Computed values

At the DD-PBE0 on HSE06 geometries level, the F_{O}–Al_{Si} complex in low quartz (SiO2) (charge +1, spin 1/2, about C1 symmetry, nucleus: O with 1 Si at 1.63 Å and 1 Al at 1.70 Å, 2.62 Å from the atom with the most spin) (remark: HSE06, which gave the structure, may spread the hole too far) shows an isotropic ¹⁷O hyperfine coupling a of -26.5 MHz, an axial ¹⁷O hyperfine coupling b (A∥ = a + 2b) of -50.0 MHz, a quadrupole coupling eQVzz/h of ¹⁷O of 5.88 MHz and a net spin on the atom (in its Voronoi cell) of 0.296 electrons.